Calculated properties

With r²SCAN, we obtain for rhombohedral GdLaCl6 (R3, no. 146) (remark: the magnetic order is undecided) a net moment of 0.88 μB/atom.
With r²SCAN, we obtain for tetragonal Pt3Ir5Mo (P42/mcm, no. 132) a net moment of 0.00 μB/atom.